DFT results

| Compound | Symmetry | Method | Formation energy per atom [eV/atom] |
|---|---|---|---|
| Hg₃ZnSeSTe₂ | Cm | DFT-LDA | -0.24 |